Simulation summary

At the HSE level, one added water molecule (whole or as two hydroxyls) in amorphous InGaZnO4 (cooled at 270 K/ps) (at a site beside a void where it rests at charge 0 as two hydroxyls, with O bonded to Ga at 1.99 Å, Zn at 2.02 Å, Zn at 2.03 Å, and O bonded to Ga at 2.03 Å, In at 2.26 Å, In at 2.46 Å) (remark: a learned potential made the glass; not checked against measurements, and a related check on crystals missed; one site in one model) shows an energy as two hydroxyls less that as the whole molecule of -0.82 eV.

According to B2GP-PLYP-D3(BJ)//ωB97X-D3(BJ), the gas-phase dissociative electron attachment e⁻ + Ti(MeCp)F3 → TiF3⁻ + MeCp (remark: not checked against measurements) has a thermochemical threshold energy at 0 K of 2.39 eV.

According to scalar-relativistic CCSD(T), a two-atom system of uncharged Tc and Ir in free space (lowest electronic state found, head-on collision, by centre-of-mass energy) (remark: not checked against measurements; lacks spin-orbit coupling, which matters here; less sure, as one determinant describes the pair poorly) has a distance of closest approach (at 1 eV) of 1.714 Å and a distance of closest approach (at 3 eV) of 1.663 Å.

According to PBEsol ΔSCF on r²SCAN+rVV10 geometries, a Cl atom (bonded to 3 Rh of the surface; one of 2 alike) of reacted Cl2 (split into 2 × Cl (on Rh)) on bare Rh(111) slab (coverage 1.01 per nm²) (remark: other products may be lower) has a core-level Cl 2p3/2 binding energy (from the Fermi level, calibrated to one measured line) of 198.69 eV.

According to HISS, V_O near the a-Al$_{2}$O$_{3}$/a-In$_{3}$GaZn$_{2}$O$_{8}$ interface (5.2 Å into the amorphous Al2O3 from interface 2, at a site bonded to 3 Al) (remark: one site in one model; one charge is only metastable; the glass itself may hold the carrier; the same calculation in HSE06 missed its lab check) has a transition level above valence band of amorphous In3GaZn2O8 (+1/0) of 3.39 eV.

According to r²SCAN, Cl substituting for Al at the coincidence interface of Al3Sc(111) with Si-terminated 3C-SiC(111) (substituting for Al 2.9 Å from the interface plane, one solute atom per 1.16 nm², matched at 4:13 surface cells, rotated by 13.9°, SiC strained by 4.1% and 4.1%) (remark: not checked against measurements; an idealized interface, with no sites tried inside the SiC) has a segregation energy from a substitutional site in bulk Al3Sc (negative if bound) of -0.45 eV.

At the GGA-PBEsol level, the solute Cu on the (0001) surface of Ru (P6$_{3}$/mmc, #194) (unreconstructed, with the B step (close-packed, with a triangular microfacet), on the vicinal (01-19) surface with terraces 10.5 Å wide on average, between A and B steps in turn, one Cu per 8.1 Å of step, with Cu as an adatom on the terrace, in an hcp hollow) (remark: converged only to about 0.04 eV) shows a change in the work function from the clean surface's of -0.15 eV.

According to HSE, a H$_{i}$-H$_{i}$ pair in w-AlN (charge -1, spin 1/2, about C3v symmetry, nucleus: N with 4 Al at 1.88 to 1.90 Å, 2.36 Å from the atom with the most spin, mean of 3 alike) (remark: this charge is never the stable one) has a net p spin on the atom (in its PAW sphere) of 0.031 electrons.